crystal; space group; case; theory; remark; result
C2F6 on clean Cu(111); -; non-dissociative adsorption, θ = 1.14 nm⁻²; r2SCAN+rVV10; this method missed its lab check; adsorption energy E_ads (negative = exothermic) -0.27 eV
wurtzite Al0.75Sc0.25N with In on 4.17% of the cation sites; -; stress-free, one quasi-random Al34Sc12In2N48 cell, uniform polarization reversal through the layered hexagonal structure; r2SCAN; "the same calculation in r2SCAN+rVV10 missed its lab check; real films switch at far lower fields"; "intrinsic coercive field from the maximum slope of the switching path, forward 20.7 MV/cm; homogeneous-switching coercive field from the path's steepest slope, backward 19.7 MV/cm"
Si nitride Si-N bond cleavage by HF2⁻ (Si(NH2)(OH)2-NHSiH3 cluster, aqueous phase); -; 3 extra explicit H2O, [etchant] = 1 M, associative pathway; PBE0-D3(BJ)/SMD//B3LYP-D4; "this method missed its lab check; the change with temperature is unreliable; probably overstates the barrier, as another protonated group would leave first; ωB97M-V's Si-N barriers are far below those from measured etch rates"; log10 of the Eyring rate constant per bond (s⁻¹) at 80 °C and 1 M etchant 4.8
reaction Mo(CH2CHCH2)Cp(CO)2* + O* → Mo(CH2CHCH2)(CO)2* + cyclo[CH(O)CHCHCHCH]* on Mo(321); -; -; optB88-vdW//rev-vdW-DF2; "the same calculation in rev-vdW-DF2 missed its lab check; the barrier may be far too high, as the path may not begin at the reactant's lowest pose; only an estimate, as no saddle converged"; activation energy relative to the separately adsorbed reactants 3.95 eV
amorphous In-Ga-Zn-O (In:Ga:Zn = 2:3:1); -; In atom (bonded to 6 O at 2.07 to 2.29 Å), melt-quench model no. 1, without defects; r2SCAN with semicore states; "such values missed their lab check, which had only other elements; a learned potential made the glass"; nuclear quadrupole interaction constant C_Q(¹¹⁵In) 115 MHz
the gas-phase dissociative ionization e⁻ + GaCl3(SMe2) → GaCl2(SMe2) + Cl⁺ + 2 e⁻; -; -; ωB97M-V//ωB97X-D3(BJ); not checked against measurements; thermodynamic threshold energy at 0 K 17.38 eV
gaseous BH2(OiPr); -; name: isopropoxyborane; ωB97M-V//ωB97X-D3(BJ); -; positive-ion energy change on relaxing from the neutral's geometry -0.87 eV
4H-SiC; P63mc; sulfur-on-carbon substitution adjacent to an oxygen-on-carbon substitution (S_C–O_C), 4H polytype, charge +2, C1 symmetry, atom: the defect's O, with 3 Si as neighbours; r2SCAN; -; "on-site IFC along the stiffest principal axis (rest of the lattice fixed) 22.5 eV/Å²; self-force constant along the middle principal axis with the rest of the lattice frozen 12.0 eV/Å²; smallest eigenvalue of the on-site force-constant matrix with all other atoms held fixed 6.78 eV/Å²"
antipolar orthorhombic (Pbca) ZrO2 with La on 18.8% of the cation sites and compensating vacancies on 4.69% of the O sites; -; stress-free, one quasi-random Zr26La6O61 cell; HSE06 on r2SCAN+rVV10 geometries; not checked against measurements; calculated energy band gap (counting any defect levels) 5.07 eV
HfO2/SiO2 on Si(001); -; "O atom (bonded to 1 Si at 1.56 Å and 1 Hf at 2.01 Å with an angle of 126°; 0.1 Å into the amorphous HfO2 from the SiO2/HfO2 interface nearest the channel's upper face) in a stack"; PBEsol ΔSCF on HSE06 geometries; "atoms' shifts narrowly missed their lab check; one small model of the interface; includes this model's interface dipole"; "O 1s XPS chemical shift referenced to the mean line in the interior of the amorphous SiO2 above the channel -1.53 eV; O 1s ΔBE (initial-state part, ref. mean BE inside a-SiO2 on the top side of the channel) -1.09 eV; O 1s BE shift due to final-state effects, relative to the average line inside the amorphous SiO2 layer on the upper side of the channel -0.44 eV"
Ca-Ti co-doped wurtzite AlN with 4.17% Ca and 4.17% Ti on the cation sites; -; fully relaxed, single Al44Ca2Ti2N48 SQS; r2SCAN+rVV10; -; "V per cation 21.36 Å³; c/a ratio 1.591; mean dimensionless internal parameter, u 0.3833"
ordered In0.75Al0.25As; P-43m; interstitial chromium atom (Cr_i), alloy with ordered site occupancies; HSE06; "a lower state may be missing; a further charge may be stable; this method missed its lab check"; lowest stable charge state q 0.00 e
abstraction reaction MoBr4 + SiH3 → MoBr3 + SiH3Br in the gas phase; -; -; PW6B95-D3(BJ)//ωB97X-D3(BJ); the same calculation in ωB97M-V missed its lab check on activation energies; ΔH‡(298 K) from separated reactants on the quartet surface -63.2 kJ mol⁻¹
amorphous SiO2 with 4.1 OH/nm²; -; "reaction Mo(cht)(CO)3 → Mo(cht)(CO)2* + CO (Mo(cht)(CO)3 = tricarbonyl(cycloheptatriene)molybdenum) at a full inhibitor layer of bis(dimethylamino)dimethylsilane (bound by SiMe2(NMe2)2 + H* → SiC4H12N* + C2H7N; 2.1 per nm²), less one molecule per cell,, in-plane cell area 1.45 nm²"; ωB97M-V//r2SCAN+rVV10; "not checked against measurements; one patch of a glass that a learned potential made; the reference layer relaxed to a lower form; the separated products may be too high; the slab has a lower form"; reaction energy between isolated reactants and isolated products 0.94 eV
neutral Rb atom interacting with a neutral I atom in vacuum; -; pair energy minus the sum of the isolated-atom energies, lowest state found; scalar-relativistic LDA; not checked against measurements; "pair interaction energy at an interatomic distance of 2.2 Å 1.163 eV; pair interaction energy at an interatomic distance of 2.4 Å -1.495 eV; pair interaction energy at an interatomic distance of 2.6 Å -2.881 eV"
surface reaction CCHCHCC(ads) → CHCHCC(ads) + C(ads) on Mo/N-terminated β-Mo2N(001); -; -; optB88-vdW//rev-vdW-DF2; not checked against measurements; surface reaction energy ΔE, each adsorbate in its own cell -0.43 eV
aqueous [Ru(HO2)2(H2O)4]⁺; -; "octahedral, doublet, ligand bound by 2 O, protonated at O ×2; ligand, in any protonation state: peroxide"; ωB97M-V/SMD//B3LYP-D4 with no outer waters; -; "Wiberg bond index between Ru and the ligand O atom 0.72; lowest Ru–H2O bond order (Wiberg) 0.25; maximum ruthenium–water bond order (Wiberg) 0.31"
H2 adsorbed on fluorinated monoclinic ZrO2(-111), with 18.0 F per nm²; -; coverage 0.75 per nm², intact; rev-vdW-DF2//r2SCAN+rVV10; "not checked against measurements; the surface is metastable, as it has a lower form"; adsorption energy E_ads (negative = exothermic) -0.07 eV
CoCp adsorbed on Si-terminated CoSi2(111) precovered with 16.1 Si per nm²; -; slab cell with a surface area of 1.12 nm²; r2SCAN+rVV10//rev-vdW-DF2; the same calculation in rev-vdW-DF2 missed its lab check on clean surfaces; "ΔEf (vs. Co(s), CH4(g), H2(g)) 5.08 eV; coverage-induced change in adsorption energy from the clean surface (positive if weaker) 0.38 eV"
amorphous In-Zn oxide (In:Zn = 2:1); -; "In atom (bonded to 5 O; 3.60 Å from the defect) at an O vacancy holding two H (charge 0; as two H on metals; the missing O was bonded to 4 In; nearest metals In at 2.1 Å, In at 2.2 Å, In at 2.7 Å, In at 3.0 Å and In at 3.5 Å)"; LAK on r2SCAN geometries; "such values missed their lab check, which had only other elements; a learned potential made the glass; the structure isn't a minimum in HSE06"; nuclear quadrupole interaction constant C_Q(¹¹⁵In) 356 MHz
adsorption system of SiHCl3 on hydroxylated TiO2(001) (anatase), 4.7 terminal OH nm^-2; -; non-dissociative adsorption, θ = 0.78 nm⁻²; r2SCAN+rVV10; "distant slab atoms move, so it may depend on the cell's size; the real surface's reconstruction is left out"; "shortest bond length between an Cl atom of the adsorbate and an Ti atom of the surface 2.51 Å; shortest bond length between an Si atom of the adsorbate and an O atom of the surface 1.65 Å; smallest H-acceptor separation among surface-donated O-H···Cl hydrogen bonds 2.42 Å; largest-magnitude change in Si-Cl bond length on adsorption (signed) 0.265 Å; largest-magnitude change in Si-H bond length on adsorption (signed) -0.005 Å"
otherwise H-terminated Si(001)-(2×1); -; "reaction B2H6(g) → BH3* + BH3(g) (dissociative adsorption; one BH3 stays on the Si atom) at the two atoms of one dimer (bare Si and bare Ge), in-plane supercell area 2.36 nm²"; RPBE//r2SCAN+rVV10; "r2SCAN+rVV10 missed its lab check on barriers; a lower path may exist; no saddle was found"; "activation energy from the adsorbed state 0.94 eV; effective energy barrier including the desorption step (largest climb from any state to any later state) 1.09 eV"
Ti2CN; I41/amd; Co_i migration, alloy with ordered site occupancies; r2SCAN; -; "Bader atomic charge of cobalt in the transition-state configuration 0.12 e; m_Co at the TS 0.0 Bohr magnetons; relaxation volume at the saddle point 16.2 Å³; shortest Co-N interatomic distance at the saddle point 1.78 Å; shortest Co-C interatomic distance at the saddle point 1.81 Å; shortest Co-Ti interatomic distance at the saddle point 1.87 Å"
H interstitial in amorphous In-Ga-Zn-O (In:Ga:Zn = 1:4:1); -; averaged over sites; r2SCAN + transition-state theory; "a learned potential made the glass; not checked against measurements; in r2SCAN it would probably ionise first at some sites"; "lg(k/s⁻¹) for the lowest-barrier H jump from metal to metal at 100 °C in charge state -1 1.2; lg(k/s⁻¹) for the lowest-barrier H jump from metal to metal at 250 °C in charge state -1 4.5; lg(k/s⁻¹) for the lowest-barrier H jump from metal to metal at 400 °C in charge state -1 6.4"
the reaction CH3NH* → CH3* + NH* on Si-terminated TaSi2(10-12); -; -; r2SCAN+rVV10//rev-vdW-DF2; "not checked against measurements; the surface itself rearranges"; surface reaction energy ΔE, each adsorbate in its own cell -0.81 eV
gaseous WO2(SiCl3)Cl; -; -; ωB97X-D3(BJ); -; μ 1.64 D
gas-phase dissociative electron attachment e⁻ + Cu(nacnac)(PH3) → Cu(PH3) + nacnac⁻; -; nacnac: N,N'-dimethyl-2,4-pentanediiminato; PBE0-D3(BJ)//ωB97X-D3(BJ); not checked against measurements; thermodynamic threshold energy at 0 K 2.41 eV
electron-impact cracking of AlF2Br gas to AlFBr⁺ + F + 2e⁻; -; -; PBE0-D3(BJ)//ωB97X-D3(BJ); not checked against measurements; thermodynamic threshold energy at 0 K 14.45 eV
gas-phase dissociative ionization e⁻ + Hnacnac → nacnac + H⁺ + 2 e⁻; -; parent molecule: N,N'-dimethyl-2,4-pentanediimine (enamine), nacnac: the neutral radical of the N,N'-dimethyl-2,4-pentanediiminato ligand; B2GP-PLYP-D3(BJ)//ωB97X-D3(BJ); "this method's mean absolute error is over its lab check's limit; spin-contaminated"; thermodynamic threshold energy at 0 K 17.54 eV
TS for N penetration into the Al/Ir-terminated IrAl(110) surface; -; N coverage 2.0 atoms/nm², between the most stable subsurface sites at depths of up to 2.15 Å and 2.15–4.3 Å; rev-vdW-DF2; -; "maximum host-atom displacement 0.33 Å; lattice distortion energy of the host 1.50 eV"
polar orthorhombic (Pca21) Hf0.5Zr0.5O2 with Gd on 6.25% of the cation sites and compensating vacancies on 1.56% of the O sites; -; (111) film at 0% biaxial strain, one quasi-random Hf15Zr15Gd2O63 cell, single domain, axis 1 the long one and 3 along the polarization as counted from fluorite; r2SCAN+rVV10; not checked against measurements; "stiffness tensor element c44 86 GPa; stiffness tensor element c55 81 GPa; stiffness tensor element c66 117 GPa"
Al/Sc-terminated Al3Sc(111) with adsorbed HI; -; -; detailed balance with unit sticking on RPBE//rev-vdW-DF2; the same calculation in rev-vdW-DF2 missed its lab check on binding energies; "log10 k_des (s⁻¹) at 200 °C 13.9; log10 k_des (s⁻¹) at 300 °C 13.9; log10 k_des (s⁻¹) at 400 °C 14.0"